Calculated properties

| formula | system | theory | remark | plane-resolved DOS at E = EF in cation plane no. 7 [per eV per cation] | plane-resolved DOS at E = EF in cation plane no. 8 [per eV per cation] |
|---|---|---|---|---|---|
| a shorted capacitor of wurtzite Ga0.67Sc0.33N (0001) between Rh-ended RhAl(001) electrodes | 8 cation planes thick, ordered alloy with zigzag chains of the rarer cation, CsCl-type RhAl strained to fit the film, abrupt single-domain model, planes counted from the interface that the polarization points away from | r²SCAN+rVV10 | not checked against measurements | 0.037 | 0.091 |
| orthorhombic (Pca2_1) HfO₂(001) ferroelectric capacitor with W(110) electrodes at zero bias | 8 cation planes thick, bcc W strained to fit the film, abrupt single-domain model, polarization counted from cubic fluorite, with 1/2 O added for each outermost cation at its top interface, polarized away from the top interface, planes counted from the interface that the polarization points away from | r²SCAN+rVV10 | not checked against measurements | 0.0086 | 0.25 |
| zero-bias junction of w-Ga₀.₆₇Sc₀.₃₃N(0001) with Al-terminated IrAl(001) on both sides | 8 cation monolayers, ordered supercell with zigzag chains of the less abundant cation, CsCl-type IrAl strained to match the film in-plane, atomically abrupt single-domain model, layers indexed from the P-tail interface | r²SCAN+rVV10 | not checked against measurements | 0.0082 | 0.067 |